crystal; symmetry; system; theory; remark; result
perovskite RbCaH3; -; -; vdW-DF; -; bulk modulus 23 GPa
CaY3Bi4; P2/c, #13; (010) facet, slab thickness = 8.8 Å; optB88-vdW; -; work function 4.3 eV
CaNb2IrPt; Fmm2, #42; -; PBEsol+DMFT; -; "largest lasting moment of a d shell in the paramagnet 0.111 μB; largest instantaneous moment of a d shell 1.755 μB; mass enhancement of the quasiparticles 1.088"
HfNb3C2N2; Cm, #8; -; r2SCAN meta-GGA; -; density of states within about 0.4 eV of the Fermi level 0.354 states/eV per atom
La2Rh3AuGa4; P-4m2, #115; neutral lanthanum monovacancy, 30-atom cell, chemical potentials of the pure elements; PET-OMAD-S (machine-learned potential); doubtful: it relaxed to a cell whose proportions differ from the given one's by over 8%; defect formation energy 3.4 eV
Ca2MoN3; P-1, #2; -; r²SCAN+D3(BJ); -; mean electron mass 0.93 m_e
CaLa4Zn5; P4/mmm, #123; (110) facet, slab thickness = 10.4 Å; DFT (PBEsol); -; density of states within about 0.2 eV of the Fermi level 0.802 states/eV per atom
La2Ni2Zn; Immm, #71; neutral zinc monovacancy, calculated in a cell of 30 atoms; r²SCAN+rVV10+SOC; -; density of states within about 0.4 eV of the Fermi level 0.776 states/eV per atom